DFT results

When orthorhombic Hg2S4TeZn3 (No. 44) (+0.8% biaxial strain parallel to (001)) is calculated with GGA-PBEsol, the average DOS within approximately ±0.2 eV of the Fermi level is 0.038 states/eV per atom, the strain energy per atom is 0.520 meV per atom and the average in-plane normal stress (+ tensile, − compressive) is 0.505 GPa. When rhombohedral InMg2N (No. 166) is calculated with LDA+SOC, the average DOS within approximately ±0.2 eV of the Fermi level is 0.228 states/eV per atom and the average Fermi velocity is 6.433 10⁵ m/s.